{"formula": "NbAl3", "sg": "I4/mmm", "case": "D0₂₂, ideal tension in [101], relaxed transverse and shear stresses", "xc": "DFT (r2SCAN)", "strain perpendicular to both the pulling direction and [010] at 1% axial extension [%]": -0.1, "strain perpendicular to both the pulling direction and [010] at 2.5% axial extension [%]": -0.3, "strain perpendicular to both the pulling direction and [010] at 5% axial extension [%]": -0.5, "strain perpendicular to both the pulling direction and [010] at 7.5% axial extension [%]": -0.6, "strain perpendicular to both the pulling direction and [010] at 10% axial extension [%]": -0.8, "strain perpendicular to both the pulling direction and [010] at 12.5% axial extension [%]": -0.8}